Computed values

NiCu2O3 (space group Pmmn), (010) surface, 14.0 Å film; r²SCAN (remark: not the ground state; doubtful); work function φ: 4.78 eV
CdZn7Se2Te6 (space group Pmm2); r²SCAN; a: 4.284 Å; b: 8.583 Å; cell length c: 12.10 Å
SnGe4S2Te3 (space group R3m), (11-20) surface, 8.1 Å film; r²SCAN; surface formation energy: 0.20 J m-2
AlMo4Nb5 (space group P4/mmm), (110) surface, 9.1 Å film; r²SCAN; work function φ: 4.60 eV